When V2Al in Cmcm is calculated with r²SCAN+D3(BJ)-ATM, the volume per atom is 13.7 Å^3/atom.
When CaCsP in P4/nmm, tetragonal is calculated with r2SCAN, the C33 is 36.11 GPa, the C44 is 7.48 GPa, the ν_VRH is 0.275, the speed of sound (longitudinal, polycrystalline) is 3.565 km s⁻¹, the transverse sound velocity vt of the polycrystalline aggregate is 1.987 km s⁻¹ and the Debye temperature from elastic constants is 201.3 K.
We ran r2SCAN on Cu2Sb4Sr3Zn2 in P-3m1, trigonal and found that its volume per atom is 26.6 Å^3/atom.
When Al2Cu3Zn in P4/mmm, tetragonal is calculated with PBEsol, the formation enthalpy is -0.17 eV/atom.